DFT results

formula  system  functional  remark  result
adsorbate-free Cu(111)  one impact of a neutral 25 eV Kr atom, incident perpendicular to a 0 K slab, targeted 0.1 Å from the uppermost Cu atom, undeflected path passing 0.10 Å from a top Cu atom and 1.36 Å from one 2.1 Å below the top, depths positive below and negative above the uppermost host atom  r2SCAN molecular dynamics  one trajectory, not a mean  kinetic energy of the target slab 584.5 fs into the simulation 2.95 eV
initially bare TiN(100), after 11.2 exchanges per nm² of N for 2 O  one impact of a neutral 25 eV Ar atom, incident along the normal, aimed at a point 0.1 Å from the highest Ti atom, on a line that passes 0.10 Å from Ti at the top and 1.69 Å from O 0.4 Å above the top, slab at 0 K, depths below the host's highest atom, negative above it  r2SCAN molecular dynamics  one trajectory, not a mean  kinetic energy of the target slab 46.7 fs into the simulation 10.90 eV; kinetic energy of the target slab 63.4 fs into the simulation 9.19 eV; kinetic energy of the target slab 81.5 fs into the simulation 8.65 eV; kinetic energy of the target slab 98.3 fs into the simulation 8.55 eV; kinetic energy of the target slab 138.9 fs into the simulation 7.52 eV; kinetic energy of the target slab 517.2 fs into the simulation 4.67 eV